HSE gives CeMoO4Cl (Pc, monoclinic) (remark: in its own antiferromagnetic order) a net spin moment of 0.0 μ_B/atom.

r2SCANh predicts that spinel FeCr2S4 (Fd-3m, cubic) has a Debye temperature θ_D of 421 K. In the lab, FeCr2S4 (Fd-3m) shows a Debye temperature of 250 K (cubic spinel, Moessbauer Debye temperature, Moessbauer spectroscopy).